First-principles data

Task: estimate the HSE06 result for Cl on O's site in amorphous InGaZnO4 of low density (5.53 g/cm³) (at an O site originally bonded to Ga at 1.86 Å, Zn at 1.94 Å, In at 2.32 Å, In at 2.40 Å) (remark: a learned potential made the glass; not checked against measurements; one site in one model; includes a lasting rearrangement of the glass; a lower form of another sort isn't counted).
Answer: Fermi level, counted upwards from the conduction band minimum, at which the ion takes two electrons and parts into a neutral O vacancy and a distant ion (charge +1) 0.10 eV

Task: estimate the HSE06 result for F on O's site in amorphous Ga2O3 (at an O site originally bonded to Ga at 1.82 Å, Ga at 1.91 Å, Ga at 1.95 Å) (remark: a learned potential made the glass; not checked against measurements; one site in one model).
Answer: Fermi level, counted upwards from the conduction band minimum, at which the ion takes two electrons and parts into a neutral O vacancy and a distant ion (charge +1) 0.21 eV

Q: What does HSE06 (relaxed in HSE06) give for a-InGaZnO (In:Ga:Zn = 1:3:6) with one O atom replaced by Cl (original O-site coordination: 1 Ga + 2 Zn at 1.82, 1.87 and 1.94 Å, respectively) (remark: a learned potential made the glass; not checked against measurements; one site in one model)?
A: The Fermi level, counted upwards from the conduction band minimum, at which the ion takes two electrons and parts into a neutral O vacancy and a distant ion (charge +1) is -0.34 eV.

Q: What does HISS give for Cl on O's site in amorphous In-Ga-Zn oxide (In:Ga:Zn = 2:3:1) (at an O site originally bonded to Ga at 1.86 Å, Zn at 2.05 Å, In at 2.10 Å, In at 2.30 Å) (remark: a learned potential made the glass; not checked against measurements; one site in one model)?
A: The Fermi level, counted upwards from the conduction band minimum, at which the ion takes two electrons and parts into a neutral O vacancy and a distant ion (charge +1) is 0.03 eV.